First-principles data

Crystal; Symmetry; Case; Theory; Result
Sr3Al2Sn4; C2/m; (010) surface, 9.1 Å film; HSE06; computed energy gap 0.00 eV
Mo3TaS4Se4; -; Te_S (site 2 of 4) in a sheet, 1 in 12; LDA; density of states N(E) averaged over approximately E_F ± 0.4 eV 0.377 states/eV per atom